Calculated properties

## zincite (zinc oxide), substitutional Fe impurity at the Zn site, charge +1, spin 5/2, about C3v symmetry, nucleus: O with 4 Zn at 1.96 to 1.98 Å, 4.95 Å from the atom with the most spin, mean of 9 alike
HSE results
principal ¹⁷O hyperfine value (smallest in size): -0.10 MHz
principal ¹⁷O hyperfine value (middle in size): -0.12 MHz
principal ¹⁷O hyperfine value (largest in size): -0.64 MHz
core-polarization part of the isotropic ¹⁷O hyperfine coupling: 0.07 MHz

## alpha-Al2O3 [R-3c], interstitial O, charge +2, spin 1, about C1 symmetry, nucleus: O with 1 O at 1.33 Å and 1 Al at 1.87 Å, part of the defect and with the most spin
HSE results
remark: a lower, rearranged state exists; the ground state is unsure
principal ¹⁷O hyperfine value (smallest in size): 8.66 MHz
principal ¹⁷O hyperfine value (middle in size): -53.1 MHz
principal ¹⁷O hyperfine value (largest in size): -132 MHz
core-polarization part of the isotropic ¹⁷O hyperfine coupling: 56.7 MHz

## IGZO [P2/m, #10], interstitial O next to a substitutional Al impurity at the Zn site, Ga and Zn ordered in rows, charge 0, spin 1/2, about C1 symmetry, nucleus: O with 2 Ga at 1.83 to 1.88 Å and 2 Zn at 2.05 to 2.25 Å, 2.49 Å from the atom with the most spin
HSE results
remark: this charge is never the stable one
principal ¹⁷O hyperfine value (smallest in size): -14.4 MHz
principal ¹⁷O hyperfine value (middle in size): -14.4 MHz
principal ¹⁷O hyperfine value (largest in size): -27.8 MHz
core-polarization part of the isotropic ¹⁷O hyperfine coupling: 3.28 MHz

## Si2N2O [Cmc21], Sb on Si's site, charge 0, spin 1/2, about C1 symmetry, nucleus: O with 1 Si at 1.64 Å and 1 Sb at 1.98 Å, 1.98 Å from the atom with the most spin
HSE results
principal ¹⁷O hyperfine value (smallest in size): -76.7 MHz
principal ¹⁷O hyperfine value (middle in size): -77.7 MHz
principal ¹⁷O hyperfine value (largest in size): -191 MHz
core-polarization part of the isotropic ¹⁷O hyperfine coupling: 30.5 MHz

## monoclinic hafnia, interstitial N next to interstitial H, charge +1, spin 1/2, about C1 symmetry, nucleus: O with 1 N at 1.35 Å and 3 Hf at 2.17 to 2.33 Å, 1.35 Å from the atom with the most spin
HSE results
remark: this charge is never the stable one
principal ¹⁷O hyperfine value (smallest in size): 10.7 MHz
principal ¹⁷O hyperfine value (middle in size): 14.5 MHz
principal ¹⁷O hyperfine value (largest in size): -86.7 MHz
core-polarization part of the isotropic ¹⁷O hyperfine coupling: 25.5 MHz

## monoclinic zirconium dioxide, substitutional Cu impurity at the Zr site, charge -2, spin 1/2, about C1 symmetry, nucleus: O with 4 Zr at 2.14 to 2.26 Å, 4.41 Å from the atom with the most spin
HSE results
principal ¹⁷O hyperfine value (smallest in size): -1.06 MHz
principal ¹⁷O hyperfine value (middle in size): -1.08 MHz
principal ¹⁷O hyperfine value (largest in size): -3.46 MHz
core-polarization part of the isotropic ¹⁷O hyperfine coupling: 0.54 MHz

## hafnium silicate [I4_1/amd, #141], vacant O site next to a substitutional N impurity at the O site, charge +2, spin 1/2, about Cs symmetry, nucleus: O with 1 Si at 1.63 Å and 2 Hf at 2.12 to 2.30 Å, 2.71 Å from the atom with the most spin, mean of 2 alike
HSE results
principal ¹⁷O hyperfine value (smallest in size): -7.36 MHz
principal ¹⁷O hyperfine value (middle in size): -7.48 MHz
principal ¹⁷O hyperfine value (largest in size): -23.2 MHz
core-polarization part of the isotropic ¹⁷O hyperfine coupling: 4.03 MHz

## alpha-quartz silica, substitutional N impurity at the O site next to a substitutional Ga impurity at the Si site, charge -1, spin 1/2, about C1 symmetry, nucleus: O with 2 Si at 1.61 to 1.63 Å, 2.68 Å from the atom with the most spin
HSE results
principal ¹⁷O hyperfine value (smallest in size): 1.26 MHz
principal ¹⁷O hyperfine value (middle in size): 1.40 MHz
principal ¹⁷O hyperfine value (largest in size): -17.3 MHz
core-polarization part of the isotropic ¹⁷O hyperfine coupling: 4.87 MHz

## anatase (titanium dioxide), substitutional Fe impurity at the Ti site, charge +2, spin 2, about Cs symmetry, nucleus: O with 1 Fe at 1.86 Å and 2 Ti at 1.99 to 2.01 Å, 1.86 Å from the atom with the most spin
HSE results
remark: a lower, rearranged state exists
principal ¹⁷O hyperfine value (smallest in size): -1.89 MHz
principal ¹⁷O hyperfine value (middle in size): 5.00 MHz
principal ¹⁷O hyperfine value (largest in size): -12.4 MHz
core-polarization part of the isotropic ¹⁷O hyperfine coupling: 1.12 MHz

## β-gallium(III) oxide [C2/m, #12], interstitial N, charge +2, spin 1/2, about C1 symmetry, nucleus: O with 1 N at 1.35 Å and 2 Ga at 2.00 to 2.21 Å, 1.35 Å from the atom with the most spin
HSE results
principal ¹⁷O hyperfine value (smallest in size): 3.67 MHz
principal ¹⁷O hyperfine value (middle in size): 7.33 MHz
principal ¹⁷O hyperfine value (largest in size): -73.1 MHz
core-polarization part of the isotropic ¹⁷O hyperfine coupling: 19.6 MHz

## tetragonal STO, substitutional Al impurity at the Ti site, charge 0, spin 1/2, about C1 symmetry, nucleus: O with 2 Ti at 1.91 to 2.04 Å and 2 Sr at 2.65 to 2.73 Å, 2.72 Å from the atom with the most spin
HSE results
remark: this charge is never the stable one; some of the distortion may be the host's own
principal ¹⁷O hyperfine value (smallest in size): 1.42 MHz
principal ¹⁷O hyperfine value (middle in size): 1.64 MHz
principal ¹⁷O hyperfine value (largest in size): -27.3 MHz
core-polarization part of the isotropic ¹⁷O hyperfine coupling: 8.31 MHz

## HZO [Pc, #7], zirconium–oxygen divacancy, polar orthorhombic phase, Hf and Zr in alternate (001) planes, charge -3, spin 1/2, on the O site with 1 Hf and 2 Zr at a mean 2.11 Å, about C1 symmetry, nucleus: O with 2 Hf at 2.13 to 2.22 Å and 2 Zr at 2.13 to 2.33 Å, 2.13 Å from the atom with the most spin
HSE results
principal ¹⁷O hyperfine value (smallest in size): -10.2 MHz
principal ¹⁷O hyperfine value (middle in size): -10.5 MHz
principal ¹⁷O hyperfine value (largest in size): -27.1 MHz
core-polarization part of the isotropic ¹⁷O hyperfine coupling: 3.34 MHz

## B1 magnesium oxide, substitutional C impurity at the O site, charge +3, spin 1/2, about Cs symmetry, nucleus: O with 6 Mg at 1.99 to 2.15 Å, 3.94 Å from the atom with the most spin, mean of 2 alike
HSE results
remark: this charge is never the stable one
principal ¹⁷O hyperfine value (smallest in size): -0.39 MHz
principal ¹⁷O hyperfine value (middle in size): -0.49 MHz
principal ¹⁷O hyperfine value (largest in size): -1.76 MHz
core-polarization part of the isotropic ¹⁷O hyperfine coupling: 0.24 MHz

## bixbyite indium(III) oxide, vacant In site next to a substitutional Zn impurity at the In site, charge -1, spin 1/2, on the In site with 6 O at a mean 2.18 Å and the In site with 6 O at a mean 2.19 Å, about C1 symmetry, nucleus: O with 4 In at 2.16 to 2.26 Å, 3.62 Å from the atom with the most spin
HSE results
principal ¹⁷O hyperfine value (smallest in size): -1.92 MHz
principal ¹⁷O hyperfine value (middle in size): -2.17 MHz
principal ¹⁷O hyperfine value (largest in size): -10.3 MHz
core-polarization part of the isotropic ¹⁷O hyperfine coupling: 2.05 MHz